DFT results

| formula | system | theory | remark | infrared intensity (per cell, summed over both in-plane directions) [km/mol] |
|---|---|---|---|---|
| α-cristobalite SiO$_2$(101) surface with 4.9 single silanol groups per nm² | band of the antisymmetric C-H stretch of CH3 bonded to Si (6 modes per cell) at the reacting site before the step O-SiMe3* + MgCp2 → O-Mg(C5H5)* + Si(C5H5)Me3 (earlier: SiMe3(NMe2) binds at O-H and loses NMe2 as HNMe2), supercell cross-section 1.6 nm² | GGA-PBEsol | not checked against measurements; rough, from few k-points | 15 |